Calculated properties

formula	case	functional	remark	result
amorphous SiO2 with 4.1 OH per nm²	N atom (in C7H11HfN; bonded to 2 C and Hf; accepting an H bond from O) of the adsorbed product of the step O-H* + O-Hf(C5H5)(NMe2)2* → (O)2Hf(C5H5)(NMe2)* + HNMe2 (earlier: HfCp(NMe2)3 binds at O-H and loses NMe2 as HNMe2), coverage 0.69 per nm²	PBEsol ΔSCF on r2SCAN+rVV10 geometries	its lab check passed, but had no case like this; one small patch, and a learned potential made the glass; the surface is metastable, as it has a lower form; the product may have lower forms	BE(N 1s) relative to E_vac of the surface prior to adsorption (single-line experimental calibration) 404.04 eV
adsorbate-free Ir(111)	N atom (bonded to 2 C and Ta; N-C 1.45 Å, N-Ta 2.08 Å) of intact adsorbed Ta(NMe2)5, at a coverage of 0.98/nm²	r2SCAN ΔSCF on r2SCAN+rVV10 geometries	its lab check passed, but had no case like this; partly dissociated, with a bond stretched by over 18%; the hole is probably overscreened in this small cell; a charge-transfer final state, so the main line may lie higher	binding energy of the N 1s photoemission line (zero at the Fermi level, calibrated using one measured line) 397.61 eV
amorphous Si3N4 with 4.3 F and 4.3 NH per nm²	surface N atom (bonded to H and 2 Si; 1.8 Å below the surface's top heavy atom; one of 5 alike)	HSE06 ΔSCF on r2SCAN+rVV10 geometries	its lab check passed, but had no case like this; one small patch, and a learned potential made the glass; the surface is metastable, as it has a lower form	vacuum-referenced N 1s core-level binding energy calibrated against one experimental peak 403.45 eV; N 1s relative binding energy (substrate line set to zero) 0.54 eV
(101̄0) surface of AlN with one NH₂ group bound to each outermost aluminum atom and one hydrogen atom to each outermost nitrogen atom	surface N atom (bonded to 3 Al, and to Al of the adsorbate; 1.7 Å below the adsorbate-free surface's top heavy atom) beside the adsorbed product of the step N-H* + AlCl3 → N-AlCl2* + HCl, at a coverage of 1.08/nm²	r2SCAN ΔSCF on r2SCAN+rVV10 geometries	its lab check passed, but had no case like this; the product may have lower forms	BE(N 1s) relative to E_vac of the surface prior to adsorption (single-line experimental calibration) 401.20 eV; N 1s relative binding energy (substrate line set to zero) 0.34 eV; N 1s XPS shift due to initial-state effects, measured from the substrate's own peak 0.24 eV; final-state contribution to the N 1s core-level shift relative to the substrate peak 0.10 eV
amorphous Al2O3 on amorphous In3GaZn2O8	added N atom (bonded to 1 O at 1.54 Å and 3 Al at 1.87 to 2.01 Å; 5.2 Å into the amorphous Al2O3 from the interface) at an O vacancy with added N (charge +1; 5.2 Å into the amorphous Al2O3 from the interface) in a stack	HSE06 ΔSCF	atoms' shifts narrowly missed their lab check; one small model of the interface; includes a wider rearrangement of the stack	N 1s BE vs. amorphous In₃GaZn₂O₈ VBM (calibrated to one measured line) 396.70 eV
pristine (001) facet of C54-type TiSi₂	N atom (in C8H24N4Ta; bonded to 2 C and Ta; N-C 1.44 to 1.46 Å, N-Ta 2.04 Å) of reacted Ta(NMe2)5 (split into C8H24N4Ta (on Si and Ti) and C2H6N (on Ti)), at a coverage of 0.64/nm²	r2SCAN ΔSCF on r2SCAN+rVV10 geometries	its lab check passed, but had no case like this; the thin slab distorts; the surface is metastable, as it has a lower form; other products may be lower	binding energy of the N 1s photoemission line (zero at the Fermi level, calibrated using one measured line) 398.37 eV
bare (110) face of RuAl	N atom (bonded to 2 C and Ti; N-C 1.45 Å, N-Ti 1.99 Å) of intact adsorbed Ti(NMe2)4, at a coverage of 1.00/nm²	RPBE ΔSCF on r2SCAN+rVV10 geometries	its lab check passed, but had no case like this; the hole is probably overscreened in this small cell; a charge-transfer final state, so the main line may lie higher	binding energy of the N 1s photoemission line (zero at the Fermi level, calibrated using one measured line) 397.67 eV
TaN(001)/a-HfO₂/TaN(001) stack	N atom (bonded to 1 Hf at 2.08 Å and 4 Ta at 2.13 to 2.27 Å; 0.7 Å outside the electrode's outer plane) in a stack	r2SCAN ΔSCF	atoms' shifts narrowly missed their lab check; one small model of the interface	nitrogen 1s photoelectron binding energy Eb below the Fermi level, calibrated to one experimental reference line 397.19 eV; N 1s core-level shift relative to the mean binding energy inside the electrode -0.69 eV